Calculated properties

Ru (space group P63/mmc), Al-F pair (Al on Ru's site and F off-centre on a vacant Ru site), 96-site supercell, 1.86 Å apart, on lattice sites 2.65 Å apart, sharing 2 host neighbours, F beside 2 Ru / r²SCAN (remark: this method missed its lab check on indium's pairs in Cu and Ag; may include binding to the vacancy beside F; the interaction reaches far, so further shells and periodic images may matter) / binding energy (positive for attraction) 0.761 eV